compound & symmetry & method & shear modulus G [GPa] & modulus of elasticity in tension [GPa] \\
\hline
scandium hafnium silicide (ScHf₃Si₄) & Pm, No. 6 & r2SCAN & 94 & 233 \\
Y-Mg-Rh compound Y₂MgRh₂ & P4/mbm, No. 127 & r2SCAN & 29 & 80 \\
W-Pd compound WPd₇ & Fm3̄m, No. 225 & r2SCAN & 81 & 215 \\
perovskite praseodymium scandate & - & r2SCAN & 88 & 225 \\
Mo-Ni-Ir compound MoNi₂Ir & Pnma, No. 62 & r2SCAN & 107 & 286 \\
Cu₂CdSiO₄ & Pc, No. 7 & r2SCAN & 30 & 82 \\
SrIrP & P213 & r2SCAN & 35 & 96 \\
Er₂AsBr₂ & P3̄m1, No. 164 & r2SCAN+rVV10 & 20 & 50 \\